Computed values

compound & space group & system & functional & E$_{form}$ [eV] \\
\hline
Lu$_{5}$Ag$_{2}$Sb & I4/mcm, #140 & neutral Sb monovacancy, at the Sb-rich extreme & r2SCAN+rVV10 & 4.3 \\
Co$_{3}$Sc$_{2}$Si$_{3}$O$_{12}$ & Ia$\bar{3}$d, #230 & neutral O monovacancy, at the O-rich extreme & r2SCAN+U & 5.7 \\